Calculated properties

| Compound | Symmetry | System | Theory | Remark | Result |
|---|---|---|---|---|---|
| orthorhombic ZnSiN2 | Pna21 | Mn substituting for Si, 1 in 8 | r2SCAN+rVV10 | - | substitution energy E_sub 3.8 eV |
| ZrSiP2 | Pm | Sn on the Si site, 25% Sn | DFT-LDA | - | DOS within ~0.4 eV of EF 0.102 states/eV per atom |
| InAl3P3As | Pmm2 | neutral P-on-In antisite, 32-atom cell | r2SCAN+D4 | doubtful: the k-points may have missed a band edge, or a crossing of bands | calculated highest occupied to lowest unoccupied eigenvalue gap 0.236 eV |
| TiZrN(010) slab | C2/m | 4.7 Å film | HSE06 hybrid DFT | - | DOS within ~0.2 eV of EF 0.547 states/eV per atom |
| Pd7Pt2(10-10) slab | P-62m | 13.1 Å film | HSE06 hybrid DFT | - | calculated energy gap 0.0 eV |
| Au6Zr2Sc | C2/m | - | HISS | - | calculated energy gap 0.0 eV |
| Y4SnC2Bi(11-20) slab | P-6m2 | 3.6 Å film | HISS | doubtful | calculated energy gap 0.5 eV |
| NiTa8(110) slab | I4/mmm | 20.2 Å film | optPBE-vdW | doubtful: it includes the strain energy of another functional's geometry | surface energy γ 2.6 J/m2 |
| Ta2PdS6 | C2/m | Zr substituting for Ta, 1 in 6 | MS1 | doubtful: it includes the strain energy of another functional's geometry | substitution energy E_sub -1.0 eV |
| elpasolite BiNaCs2F6 | - | neutral Cs monovacancy, 30-atom cell, from the pure elements | DFT-LDA | doubtful: it includes the strain energy of another functional's geometry | E_form 6.1 eV |
| VZnAgO4(100) slab | I-4 | 12.6 Å film | r2SCAN meta-GGA | - | calculated direct band gap 2.519 eV |
| Ga2Ni2Ba | I4/mmm | - | HSE06 hybrid DFT | doubtful: it includes the strain energy of another functional's geometry | enthalpy of formation -0.2 eV/atom |
| Fe5Co2Ni | Pm | neutral Ni-on-Fe antisite (next to 1 Co, 5 Fe and 2 Ni), 32-atom cell | r2SCAN meta-GGA | - | average outward relaxation of the first-neighbor shell around the defect 0.009 Å; maximum displacement of a host atom from its unrelaxed position 0.043 Å |
| Co5FeB2 | P2_1 | - | DFT (PBEsol) | - | volume per atom 9 Å^3/atom |
| Ta3Hf4C7 | C2/m | - | r2SCAN meta-GGA | - | crystallographic density Dx 13.47 g cm⁻³; avg. NN distance rNN 2.258 Å; a 10.70 Å; cell length b 3.217 Å; cell parameter along the c axis 9.656 Å; conventional-cell β 95.80 ° |
| BaSiF6(001) slab | Fm-3m | 12.8 Å film | r2SCAN meta-GGA | - | EA 1.4 eV |
| ordered Mg0.8Zn0.2Ag(110) slab | P4/mmm | 6.9 Å film | r2SCAN meta-GGA | - | WF 4.1 eV |
| Pt4Rh | I4/m | - | DFT (PBEsol) | without LO-TO splitting | highest phonon wavenumber at q = 0 (without LO–TO splitting) 192 cm-1 |
| Nb2HfGe | - | (001)-oriented film, about 8 Å thick (on the ordered crystal's own axes), with Zr for the outermost Nb | HSE12s | - | calculated energy gap 0.0 eV |
| FrAsH | C2/m | neutral H vacancy, 36-atom cell, from the pure elements | MS1 | doubtful: it includes the strain energy of another functional's geometry | E_form 0.5 eV |
| ScCaSe2 | P4/nmm | - | r2SCAN meta-GGA | - | a 4.016 Å; cell parameter along the c axis 11.40 Å; crystallographic density Dx 4.390 g cm⁻³; avg. NN distance rNN 2.762 Å; smallest interatomic separation 2.690 Å |
| Ta5Sb4 | I4/m | (001) surface, 5.3 Å film | r2SCAN meta-GGA | - | DOS within ~0.2 eV of EF 0.628 states/eV per atom |
| GaPdRhBa2 | P4/nmm | - | PET-MAD-S 1.6 (machine-learned potential) | - | single-crystal elastic constant C44 12.67 GPa; VRH Poisson's ratio 0.271; longitudinal wave speed cL in a polycrystal 3.056 km s⁻¹; transverse wave speed cT in a polycrystalline solid 1.712 km s⁻¹; Debye temperature ΘD from the average sound velocity 183.6 K |
| Al2Pt2Ba | I4/mmm | - | WC | - | DOS within ~0.2 eV of EF 0.430 states/eV per atom |
| Al3CuIr2Hf3(10-10) slab | P-62m | 12.4 Å film | DFT (PBEsol) | doubtful | DOS within ~0.2 eV of EF 0.561 states/eV per atom |
| Y4O | Pm-3m | F on the O site, 1 in 8 | r2SCAN meta-GGA | - | DOS within ~0.4 eV of EF 1.170 states/eV per atom |
| ZnFe4W | F-43m | Co on the Fe site, 1 in 16 | r2SCAN meta-GGA | - | DOS within ~0.4 eV of EF 0.603 states/eV per atom; spin polarization near EF 13.83 %; net μ_spin per cell 31.44 μB; max. atomic spin moment ms 2.474 μB |
| BiInO2 | P6_3/mmc | - | r2SCAN+D3(BJ) | - | DOS within ~0.2 eV of EF 0.129 states/eV per atom |
| AlMoNb2C2 | P3m1 | neutral Al monovacancy (next to 6 Al and 6 Nb), 48-atom cell, from the pure elements | HSE06 hybrid DFT | doubtful: it includes the strain energy of another functional's geometry | E_form 2.8 eV |
| Ga4CoIr3Y2 | P-4m2 | - | r2SCAN+SOC | - | DOS within ~0.4 eV of EF 0.496 states/eV per atom |
| RbPO3(100) slab | P2_1/c | 11.9 Å film | PBEsol+D3(BJ) | - | VBM depth below vacuum 6.1 eV |
| Pt10Sc2SbAs | I4/mmm | - | DFT-LDA | doubtful: it includes the strain energy of another functional's geometry | enthalpy of formation -0.7 eV/atom |